Calculated properties

| Crystal | Space group | System | Method | Remark | Result |
|---|---|---|---|---|---|
| attack of HF2⁻, accompanied by NH4⁺, that cleaves the Si–O bond of Si(OH)F2-OSi(OH)3 (a molecular model of SiO2) in water | - | 3 more waters included explicitly, 1 mol dm⁻³ etchant with its components already associated, proceeds associatively | LC-ωPBE-D3(BJ)/SMD//B3LYP-D4 | this method missed its lab check; the change with temperature is unreliable | per-bond log10 TST rate (rate in s⁻¹) for 1 M preassociated etchant at T = 80 °C 6.0 |
| Si | Fd-3m, No. 227 | (111)[11-2] shear test under a steady hydrostatic tensile preload of 2 GPa, otherwise free to deform, stress and strain zeroed after preloading | RPBE | - | true (Cauchy) shear stress when sheared by 21% 7.45 GPa; true (Cauchy) shear stress when sheared by 24.5% 7.81 GPa; true (Cauchy) shear stress when sheared by 28% 8.05 GPa; true (Cauchy) shear stress when sheared by 31.5% 8.10 GPa; true (Cauchy) shear stress when sheared by 35% 7.99 GPa; true (Cauchy) shear stress when sheared by 38.5% 7.89 GPa |
| gas-phase abstraction CuCl + H → Cu + HCl | - | - | PBE0-D3(BJ)//ωB97X-D3(BJ) | the same calculation in ωB97M-V missed its lab check on activation energies | H(TS) − H(separated reactants) at 298 K on the doublet (S = 1/2) surface -48.2 kJ mol⁻¹ |
| amorphous phase of In-Ga-Zn-O with 10:1:1 cation stoichiometry | - | In atom (bonded to 6 O; 3.92 Å from the defect) at interstitial H (charge -1; as H on metal; nearest metals In at 1.8 Å, In at 2.7 Å, In at 2.7 Å, In at 3.1 Å and In at 3.1 Å) | r²SCAN | not checked against measurements; a learned potential made the glass; usually not the lowest form at this charge; without the cell's charged background, about 0.2 eV higher per unit of positive charge; with the core hole its sign may differ | initial-state In 1s core-level binding energy shift relative to the In average in the defect-free film -0.07 eV; In 1s binding energy shift in the initial-state approximation, relative to the same atom without the defect -0.02 eV |
| Ru(0001)-(2×2)-O surface (0.25 ML, hcp sites) | - | reaction TiCl4 → TiCl3* + Cl* (dissociative adsorption), 1.01 nm² surface cell | rev-vdW-DF2//r²SCAN+rVV10 | r2SCAN+rVV10 missed its lab check on barriers; the saddle may be that of another motion | energy barrier measured from the adsorbed state 0.30 eV; apparent barrier referenced to separated reactants -2.06 eV; activation energy of the reverse reaction 0.10 eV |
| InGaZnO4 with an amorphous structure | - | O atom (bonded to 1 Ga and 2 Zn; 2.77 Å from the defect) at an O vacancy (charge 0; the missing O was bonded to 1 In and 3 Zn; nearest metals Zn at 1.7 Å, Zn at 1.9 Å, In at 2.0 Å, Zn at 2.5 Å and Ga at 3.5 Å) | LAK on r²SCAN geometries | such values missed their lab check; a learned potential made the glass; it may ionize in a larger cell | C_Q (e²qQ/h) of ¹⁷O 4.47 MHz |
| gas-phase reaction InEt3 + HF → InEt2F + C2H6 | - | - | transition-state theory on ωB97M-V//PBE0-D3(BJ) | not checked against measurements; the reactants first form a complex; the barrier from the reactants' complex may be much higher | log10 of the reaction frequency per molecule (s⁻¹) in 100 Pa of co-reactant at 200 °C 2.8; log10 of the reaction frequency per molecule (s⁻¹) in 100 Pa of co-reactant at 300 °C 2.8; log10 of the reaction frequency per molecule (s⁻¹) in 100 Pa of co-reactant at 400 °C 2.8 |
| surface reaction MoO2Cl2* + B* ⟶ MoO2Cl* + BCl* on the Mo(111) slab | - | - | optB88-vdW//rev-vdW-DF2 | this method puts whole depositions too far uphill | energy change of the surface reaction, each species adsorbed on its own 0.11 eV |
| rhombohedral YOF | R-3m, No. 166 | Mo atom occupying an Y lattice site | HSE06 | - | nearest-neighbour distance dNN of Mo (neighbour: O), charge 0 2.07 Å; molybdenum displacement from the lattice site in the 0 charge state 0.20 Å; nearest-neighbour distance dNN of Mo (neighbour: O), charge -2 2.06 Å; molybdenum displacement from the lattice site in the -2 charge state 0.93 Å; nearest-neighbour distance dNN of Mo (neighbour: O), charge -3 2.09 Å; molybdenum displacement from the lattice site in the -3 charge state 1.04 Å |
| beta-Si3N4 (0001) surface, 6.0 NH2/nm² + 6.0 NH/nm² | - | reaction N-SiH2(NEt2)* + H → N-SiH2(NEtCHMe)* + H2 (hydrogen abstraction by a radical; following N-H* + SiH2(NEt2)2 → N-SiH2(NEt2)* + HNEt2; the grafted Si is bonded to one NH of the surface), 1.50 nm² surface cell | r²SCAN+rVV10 | not checked against measurements | ΔE_ads before reaction (negative if bound) -0.10 eV; reaction energy ΔE, separated reactants → separated products -0.66 eV; reaction energy from separated reactants to adsorbed products, before desorption -0.71 eV; ΔE_des of the gaseous product 0.04 eV |
| am-SiO2 with a surface OH concentration of 4.1 per nm² | - | Cl atom (in Cl2MoO; bonded to Mo; accepting an H bond from O; one of 2 alike) of the adsorbed product of the step O-H* + O-MoOCl3* → (O)2MoOCl2* + HCl (earlier: MoOCl4 binds at O-H and loses Cl as HCl), areal coverage of 0.69 per square nanometer | PBEsol ΔSCF on r²SCAN+rVV10 geometries | its lab check passed, but had no case like this; one small patch, and a learned potential made the glass; the surface is metastable, as it has a lower form; the product may have lower forms | Cl 2p3/2 binding energy (referenced to the vacuum level of the adsorbate-free surface, calibrated to one measured line) 204.99 eV |
| bare monoclinic HfO2(-111) | - | ordered monolayer of the phosphonic acid C10H6F17O3P (R-PO(OH)2 → RPO3H* + H*, R = 1H,1H,2H,2H-perfluorodecyl, H* on a surface anion), 2.29 molecules per nm², 1 per cell | BEEF-vdW on rev-vdW-DF2 geometries | not checked against measurements; protons moved, so the layer isn't quite the equation's product | SAM formation energy per molecule vs the unfunctionalized surface and gas-phase precursor (negative if exothermic) -3.81 eV |
| C3H4N2 binding to [Au(H2O)4]³⁺ in water (giving [Au(C3H4N2)(H2O)3]³⁺ + H2O) | - | ligand, in any protonation state: imidazole | ωB97M-V/SMD//B3LYP-D4 with 12 explicit outer waters plus a DLPNO-CCSD(T) correction found without them | the same calculation in ωB97M-V/SMD missed its lab check; the method's mean absolute error on like measurements is 2.3 log units | decadic logarithm of the complexation constant at 25 °C 14.6 |
| In2O3 with an amorphous structure | - | In atom (bonded to 5 O at 2.04 to 2.24 Å), pristine structure from quench run 1 | LAK on r²SCAN geometries | such values missed their lab check, which had only other elements; a learned potential made the glass | ¹¹⁵In C_Q 301 MHz |
| sapphire (Al2O3) | - | F atom occupying an O lattice site neighboring a H interstitial, charge -1, spin 1/2, about C1 symmetry, nucleus: Al with 1 H at 1.58 Å and 5 O at 1.88 to 2.15 Å, 3.6 Å from the atom with the most spin | DD-PBE0 on HSE06 geometries | this charge is never the stable one; the isotropic part lacks core polarization | isotropic component of the aluminum-27 hyperfine interaction 287 MHz; b(²⁷Al) = (A∥ − A_iso)/2 9.66 MHz |
| electron-impact dissociative attachment of CH2ClBr gas forming CHClBr and H⁻ | - | - | r²SCAN-D4//ωB97X-D3(BJ) | not checked against measurements | thermochemical threshold Eth(0 K) 3.17 eV |
| the intermediate in the aqueous cleavage of the Ge-O bond of GeH2(SiH3)-OH (a cluster model of SiGe) by HF with H3O⁺ | - | 3 further explicit waters, etchant at 1 mol/L, its parts already together, associative path; at this point: adduct | B3LYP-D4/C-PCM | - | distance between the central Ge and the leaving O 2.433 Å; new-bond length d(Ge–F) 1.903 Å; angle between the newly bound group and the leaving group at the reaction center 175 degrees |
| H-terminated GaN(0001) | - | reaction H* + H* → H2(g) (recombinative desorption) at two neighbouring top atoms (Al-H and Ga-H), H-covered to 0.75 monolayer, 1.05 nm² periodic surface cell | transition-state theory on r²SCAN+rVV10 | this method missed its lab check on barriers; the products lie above the transition state | log k (base 10, s⁻¹), 700 °C 3.2; log k (base 10, s⁻¹), 900 °C 5.0; log k (base 10, s⁻¹), 1100 °C 6.3 |
| acid dissociation H3P2O7⁻ ⇌ H2P2O7²⁻ + H⁺ in aqueous solution | - | ligand, in any protonation state: pyrophosphate | r²SCAN-D4/SMD//B3LYP-D4 with no outer waters and a literature proton hydration energy | the same calculation in ωB97M-V/SMD missed its lab check; the method's mean absolute error on like measurements is 3.4 log units | acid dissociation exponent at 25 °C 2.2 |
| Cu(PF3)⁺ + Cl + 2e⁻ channel in electron ionization of gaseous CuCl(PF3) | - | - | PBE0-D3(BJ)//ωB97X-D3(BJ) | not checked against measurements | thermochemical threshold Eth(0 K) 11.40 eV |
| 4H-SiC(0001), with one H on each top Si atom, after adsorbing 4.1 HF per nm² | - | removal of one surface atom as SiF4(g), 0.98 nm² cell | HSE06//r²SCAN+rVV10 | not checked against measurements; a rebuilt layer, which a real surface needn't reach; an upper bound; on the hexagonally stacked one of this polytype's two terraces | energy cost of removal at the easiest site found, with any ligands abstracted from the surface 2.55 eV |
| an interstitial O2 molecule in amorphous In-Ga-Zn oxide (In:Ga:Zn = 2:3:1) | - | at a site beside a void where it rests at charge 0 as a triplet O2 molecule, with O bonded to no metal, and O bonded to no metal | r²SCAN | a learned potential made the glass; not checked against measurements, and a related check on crystals missed; one site in one model | (0/2-) transition level below the conduction band 0.40 eV; (0/-) acceptor level below the conduction band 0.35 eV; (-/2-) double acceptor level below the conduction band 0.45 eV |
| isolated O⁰–Tc⁰ atom pair | - | lowest state found, impact parameter b = 0, vs. Ecm | scalar-relativistic ωB97M-V | not checked against measurements | internuclear separation at closest approach for E = 1000 eV 0.4397 Å; internuclear separation at closest approach for E = 3000 eV 0.2871 Å |
| 3-layer WS2 with AbA BcB CbC stacking | - | stacking sequence read from the bottom up, capital letters denote anions | rev-vdW-DF2 with spin-orbit coupling | not checked against measurements | Γ-point valence band edge referenced to the upper vacuum level -5.440 eV; layer-projected weight of the valence band maximum (VBM) on layer 1 from the bottom 18 %; layer-projected weight of the valence band maximum (VBM) on layer 2 from the bottom 59 %; layer-projected weight of the valence band maximum (VBM) on layer 3 from the bottom 22 %; vacuum-aligned CBM at fractional position 0.53 along Γ→K (top-side vacuum reference) -4.343 eV; layer-projected weight of the conduction band minimum (CBM) on layer 1 from the bottom 45 % |